Task: estimate the r2SCAN with spin–orbit coupling result for monoclinic C4H4ClNOS in #14.
Answer: valence-band spin splitting 0.00 meV, spin-splitting coefficient α_VB 0.00 eV Å, SOC-induced conduction-band spin splitting 0.00 meV and spin-splitting coefficient α_CB 0.00 eV Å

Q: What does r2SCAN with spin–orbit coupling give for monoclinic C6H5CuN4O2S in #14?
A: The valence-band spin splitting is 0.00 meV, the spin-splitting coefficient α_VB is 0.00 eV Å, the SOC-induced conduction-band spin splitting is 0.00 meV and the spin-splitting coefficient α_CB is 0.00 eV Å.

Q: What does r2SCAN with spin–orbit coupling give for orthorhombic CuLaCaTeS2 in #63?
A: The valence-band spin splitting is 0.00 meV, the spin-splitting coefficient α_VB is 0.00 eV Å, the SOC-induced conduction-band spin splitting is 0.00 meV and the spin-splitting coefficient α_CB is 0.00 eV Å.

Q: What does r2SCAN with spin–orbit coupling give for orthorhombic CsN2H5S2O6 in #19?
A: The valence-band spin splitting is 0.00 meV and the SOC-induced conduction-band spin splitting is 0.00 meV.